C$_{16}$H$_{12}$N$_{2}$O (P1) | r²SCAN+rVV10 shifted to the HSE06 gap | refractive index at 589 nm (at 56° from a) 1.71 | refractive index at 589 nm (at 25° from b) 1.77 | refractive index at 589 nm (at 26° from c) 2.00
CsLiY$_{2}$O$_{4}$ (cesium lithium yttrium oxide) (Cmcm) | r²SCAN shifted to the HSE06 gap | refractive index at 589 nm (along a) 1.93 | refractive index at 589 nm (along b) 1.90 | refractive index at 589 nm (along c) 1.91
PbYIO$_{6}$ (P$\bar{3}$1c) | r²SCAN shifted to the HSE06 gap | refractive index at 589 nm (across c) 2.05 | refractive index at 589 nm (along c) 2.00
Y$_{2}$MgVO$_{6}$ (yttrium magnesium vanadium oxide) (C2/m) | r²SCAN+U shifted to the HSE06 gap | refractive index at 589 nm (along b) 2.06 | refractive index at 589 nm (at 19° from c) 2.09 | refractive index at 589 nm (at 16° from a) 2.17
K$_{2}$PdCl$_{4}$F$_{2}$ (I4/mmm) | r²SCAN shifted to the HSE06 gap | refractive index at 589 nm (across c) 2.10 | refractive index at 589 nm (along c) 1.74
BaAg$_{2}$SiSe$_{2}$S$_{2}$ (C2) | r²SCAN+rVV10 shifted to the HSE06 gap | refractive index at 589 nm (at 27° from a) 2.52 | refractive index at 589 nm (at 13° from c) 2.69 | refractive index at 589 nm (along b) 2.71
Ag2GeO3 (Cmc21) | r²SCAN shifted to the HSE06 gap | refractive index at 589 nm (along a) 2.42 | refractive index at 589 nm (along b) 2.30 | refractive index at 589 nm (along c) 2.26
Rb$_{2}$LaNdS$_{4}$ (rubidium lanthanum neodymium sulfide) (P2/m) | r²SCAN+rVV10 shifted to the HSE06 gap | refractive index at 589 nm (perpendicular to the ab plane) 2.16 | refractive index at 589 nm (along a) 2.29 | refractive index at 589 nm (along b) 2.29
PbCdTeO$_{6}$ (P$\bar{3}$1c) | r²SCAN shifted to the HSE06 gap | refractive index at 589 nm (across c) 2.17 | refractive index at 589 nm (along c) 2.08
Ca$_{2}$ScMoO$_{6}$ (calcium scandium molybdenum oxide) (P2$_{1}$/c) | r²SCAN+U shifted to the HSE06 gap | refractive index at 589 nm (at 57° from c) 1.99 | refractive index at 589 nm (along b) 2.04 | refractive index at 589 nm (at 22° from a) 2.09
Rb$_{2}$Na$_{4}$Be$_{2}$O$_{5}$ (rubidium sodium beryllium oxide) (P4$_{2}$/mnm) | r²SCAN shifted to the HSE06 gap | refractive index at 589 nm (across c) 1.66 | refractive index at 589 nm (along c) 1.65
KIBr (C2/m) | r²SCAN+rVV10 shifted to the HSE06 gap | refractive index at 589 nm (along b) 1.68 | refractive index at 589 nm (at 21° from c) 1.68 | refractive index at 589 nm (at 17° from a) 2.90
MnH2Se2O8 (P21/c) | r²SCAN+U shifted to the HSE06 gap | refractive index at 589 nm (along b) 1.71 | refractive index at 589 nm (at 20° from a) 1.73 | refractive index at 589 nm (at 40° from c) 1.75
Tl2Co3Br8 (C2/m) | r²SCAN+U+rVV10 shifted to the HSE06 gap | refractive index at 589 nm (along b) 2.07 | refractive index at 589 nm (at 4° from c) 2.09 | refractive index at 589 nm (nearly perpendicular to the bc plane) 2.17
Bi$_{2}$S$_{3}$ (bismuth(III) sulfide) (C2/m) | r²SCAN shifted to the HSE06 gap+SOC | refractive index at 589 nm (nearly perpendicular to the ab plane) 4.37 | refractive index at 589 nm (along b) 4.68 | refractive index at 589 nm (at 7° from a) 5.01
LiYSeS (R3m) | r²SCAN shifted to the HSE06 gap | refractive index at 589 nm (across c) 2.55 | refractive index at 589 nm (along c) 2.43
C3H10BaNO9P3 (P-1) | r²SCAN+rVV10 shifted to the HSE06 gap | refractive index at 589 nm (at 12° from b) 1.62 | refractive index at 589 nm (at 45° from a) 1.64 | refractive index at 589 nm (at 40° from c) 1.66
CaGd$_{2}$Te$_{4}$ (calcium gadolinium telluride) (P2/m) | r²SCAN+rVV10 shifted to the HSE06 gap | refractive index at 589 nm (at 31° from c) 3.14 | refractive index at 589 nm (along b) 3.41 | refractive index at 589 nm (at 13° from a) 3.63
BaCa$_{4}$Cu$_{2}$N$_{4}$ (barium calcium copper nitride) (P4/ncc) | r²SCAN shifted to the HSE06 gap | refractive index at 589 nm (across c) 2.67 | refractive index at 589 nm (along c) 3.21
CdSb2O4 (C2/m) | r²SCAN+rVV10 shifted to the HSE06 gap | refractive index at 589 nm (at 5° from a) 2.19 | refractive index at 589 nm (nearly perpendicular to the ab plane) 2.24 | refractive index at 589 nm (along b) 2.35
C14H9NOS (P21) | r²SCAN+rVV10 shifted to the HSE06 gap | refractive index at 589 nm (along b) 1.70 | refractive index at 589 nm (at 47° from a) 1.89 | refractive index at 589 nm (at 30° from c) 2.23
RbFeF$_{4}$ (rubidium tetrafluoroferrate(III)) (P4/mbm) | r²SCAN+U shifted to the HSE06 gap | refractive index at 589 nm (across c) 1.53 | refractive index at 589 nm (along c) 1.55
Cs$_{2}$PdBr$_{2}$F$_{2}$ (Pmm2) | r²SCAN+rVV10 shifted to the HSE06 gap | refractive index at 589 nm (along a) 1.64 | refractive index at 589 nm (along b) 1.85 | refractive index at 589 nm (along c) 1.79
Cs$_{2}$AgVSe$_{4}$ (cesium silver vanadium selenide) (Fddd) | r²SCAN+rVV10 shifted to the HSE06 gap | refractive index at 589 nm (along a) 2.80 | refractive index at 589 nm (along b) 2.67 | refractive index at 589 nm (along c) 2.62
BiMg$_{2}$VO$_{6}$ (bismuth magnesium vanadium oxide) (Cmcm) | r²SCAN shifted to the HSE06 gap | refractive index at 589 nm (along a) 2.06 | refractive index at 589 nm (along b) 2.01 | refractive index at 589 nm (along c) 2.08
NbVO$_{5}$ (niobium vanadium oxide) (P2$_{1}$/c) | r²SCAN shifted to the HSE06 gap | refractive index at 589 nm (at 4° from c) 2.22 | refractive index at 589 nm (nearly perpendicular to the bc plane) 2.23 | refractive index at 589 nm (along b) 2.23
Ca$_{3}$SbP (Pnma) | r²SCAN+rVV10 shifted to the HSE06 gap | refractive index at 589 nm (along a) 3.62 | refractive index at 589 nm (along b) 3.46 | refractive index at 589 nm (along c) 3.46
CeHPo (P-6m2) | r²SCAN shifted to the HSE06 gap | refractive index at 589 nm (across c) 3.00 | refractive index at 589 nm (along c) 3.16
Fr$_{2}$O (francium oxide) (R$\bar{3}$m) | r²SCAN+rVV10 shifted to the HSE06 gap | refractive index at 589 nm (across c) 2.33 | refractive index at 589 nm (along c) 2.30
Sr$_{2}$Si$_{5}$N$_{8}$ (Pmn2$_{1}$) | r²SCAN shifted to the HSE06 gap | refractive index at 589 nm (along a) 2.05 | refractive index at 589 nm (along b) 2.08 | refractive index at 589 nm (along c) 2.05
Sr$_{2}$Cu$_{2}$TeSF$_{2}$ (P4mm) | r²SCAN shifted to the HSE06 gap | refractive index at 589 nm (across c) 2.59 | refractive index at 589 nm (along c) 2.40
Na$_{2}$CmF$_{6}$ (P$\bar{3}$) | r²SCAN shifted to the HSE06 gap | refractive index at 589 nm (across c) 2.03 | refractive index at 589 nm (along c) 2.08